DFT results

Task: estimate the r2SCAN result for the double perovskite HfMgLa2O6 (010) surface.
Answer: γ_surf 1.30 J m-2